Computed values

| crystal | symmetry | theory | result |
|---|---|---|---|
| Ta-Rh-Ir compound Ta3Rh2Ir | P4/mmm, no. 123 | r²SCAN | field gradient Vzz (Rh) 2.14 ×10²¹ V/m²; field gradient's asymmetry (Rh) 0.00 |
| RbNa2SbBr6 | R3 | r²SCAN+rVV10 | field gradient Vzz (Rb) 1.98 ×10²¹ V/m²; field gradient's asymmetry (Rb) 0.00; quadrupole coupling size (Rb) 6.40 MHz; highest NQR line (Rb) 3.20 MHz; field gradient Vzz (Sb) -2.00 ×10²¹ V/m²; field gradient's asymmetry (Sb) 0.00 |
| Y7Rh2Te2 (yttrium rhodium telluride) | Imm2, no. 44 | r²SCAN | field gradient Vzz (Rh) 11.7 ×10²¹ V/m²; field gradient's asymmetry (Rh) 0.40 |
| BaZn11 | I41/amd | r²SCAN | field gradient Vzz (Ba) -0.83 ×10²¹ V/m²; field gradient's asymmetry (Ba) 0.00; quadrupole coupling size (Ba) 4.73 MHz; highest NQR line (Ba) 2.36 MHz |